hafnium gallium germanide HfGa₂Ge in I4/mmm / r2SCAN / reflectivity at 450 nm 65 % / reflectivity at 550 nm 64 % / reflectivity at 633 nm 63 % / reflectivity at 650 nm 63 %